First-principles data

Formula  Symmetry  Method  Real part of the dielectric function at 633 nm  Imaginary permittivity ε″ at 633 nm
orthorhombic Au1 Pd1  Pmma, No. 51  r2SCAN  -5.8  18
monoclinic S2 Sb1 Se3 Sn6  C2/m, No. 12  r2SCAN+rVV10  12  36